Simulation summary

Q: What does LDA give for B3 (zinc blende) Al$_{0.75}$Sc$_{0.25}$N with 2.08% of the anion sites substituted by As (zero stress, one Al$_{36}$Sc$_{12}$N$_{47}$As special quasirandom structure (SQS)) (remark: not checked against measurements)?
A: The lattice constant a is 4.481 Å.